Simulation summary

Compound, System, Theory, Result
gaseous LaI2(OH), name: hydroxodiiodolanthanum, ωB97X-D3(BJ), r(La-I) (center to ligand) 2.939 Å; distance between the lanthanum and oxygen atoms 2.134 Å; angle I-La-I 121 deg; angle I-La-O 118 deg
gaseous LaI2, name: lanthanum diiodide, ωB97X-D3(BJ), r(La-I) (center to ligand) 2.862 Å; angle I-La-I 117 deg
gaseous LaI3, -, PBE0-D3(BJ), "La-I bond distance, center to ligand 2.948 Å; central La atomic charge from intrinsic atomic orbitals 0.96 e; atoms-in-molecules (AIM) charge of the central La atom 1.92 e"